Simulation summary

formula & system & functional & formed Si-Ge bond length in the final state (FS) [Å] \\
\hline
H/Ge(001)-(2×1) & reaction SiH3CH3(g) + H* → SiH2CH3* + H2(g) (exchange with a surface group; the two bonds swap partners) at a surface Ge atom, 2.56 nm² supercell & r2SCAN+rVV10 & 2.38 \\